Calculated properties

crystal  space group  system  theory  remark  highest optical phonon frequency at Γ [cm^-1]
LuAu4  I4/mmm  on the lattice of LaAu4  r2SCAN meta-GGA  without LO-TO splitting  158